With harmonic transition-state theory on RPBE//rev-vdW-DF2, we obtain for the reaction H2* → 2 H* on Si-terminated tetragonal MoSi2(112) precovered with 14.5 O per nm² (slab cell with a surface area of 1.24 nm²) (remark: the surface itself rearranges; the layer has a lower arrangement that the search missed; may include a further rebuilding of the surface) a decadic logarithm of the forward rate coefficient in s⁻¹ at 200 °C of -3.0, a decadic logarithm of the forward rate coefficient in s⁻¹ at 300 °C of -0.6, a decadic logarithm of the forward rate coefficient in s⁻¹ at 400 °C of 1.1 and a log10 of the reverse reaction rate per site in s⁻¹ at unit coverages and 300 °C of -5.9.